Computed values

C8H9N3O2S2 in P-1 | r2SCAN+rVV10 | occupation n_2p per C atom: 2.7 | C 2p-band center vs. VBM (occupied states): -5.43 eV | occupation n_1s per H atom: 0.6 | H 1s-band center vs. VBM (occupied states): -5.70 eV | occupation n_2p per O atom: 4.8 | O 2p-band center vs. VBM (occupied states): -3.47 eV
In3ZnNb12 in Pmmm, orthorhombic | r²SCAN | occupation n_5p per In atom: 2.3 | centre of gravity of the occupied In 5p states with respect to the Fermi energy: -2.65 eV
Cs3Rb2NpF9 in P-3m1 | r2SCAN+U | occupation n_5p per Cs atom: 5.9 | Cs 5p-band center vs. VBM (occupied states): -6.77 eV | occupation n_4p per Rb atom: 6.0 | Rb 4p-band center vs. VBM (occupied states): -8.29 eV | occupation n_6d per Np atom: 1.2 | Np 6d-band center vs. VBM (occupied states): -4.32 eV
Ag2RuLa8N in P-1, triclinic | r²SCAN | occupation n_5d per La atom: 2.1 | centre of gravity of the occupied La 5d states with respect to the Fermi energy: -1.34 eV | occupation n_4f per La atom: 0.1 | centre of gravity of the occupied La 4f states with respect to the Fermi energy: -1.51 eV | occupation n_4d per Ru atom: 7.3 | centre of gravity of the occupied Ru 4d states with respect to the Fermi energy: -2.12 eV
VSnSe2 in P63/mmc, hexagonal | r²SCAN | occupation n_4p per Se atom: 4.5 | centre of gravity of the occupied Se 4p states with respect to the Fermi energy: -3.59 eV
ScTl2RbF6 in P21/c, monoclinic | r²SCAN | occupation n_3d per Sc atom: 1.0 | Sc 3d-band center vs. VBM (occupied states): -2.89 eV | occupation n_2p per F atom: 5.6 | F 2p-band center vs. VBM (occupied states): -2.18 eV
PtRuScY in P4mm, tetragonal | r²SCAN | occupation n_5d per Pt atom: 9.0 | centre of gravity of the occupied Pt 5d states with respect to the Fermi energy: -3.63 eV
InAuNi2 in I-4m2, tetragonal | r²SCAN | occupation n_3d per Ni atom: 9.0 | centre of gravity of the occupied Ni 3d states with respect to the Fermi energy: -1.30 eV | occupation n_5d per Au atom: 9.6 | centre of gravity of the occupied Au 5d states with respect to the Fermi energy: -5.35 eV | occupation n_5s per In atom: 1.3 | centre of gravity of the occupied In 5s states with respect to the Fermi energy: -6.81 eV